Calculated properties

## V2AuGa (P4/nmm)
r²SCAN results
resistivity × MFP, worst axis: 154 ×10⁻¹⁶ Ω m²

## La₂Ir₂Al (Immm)
r²SCAN results
resistivity × MFP, worst axis: 26.6 ×10⁻¹⁶ Ω m²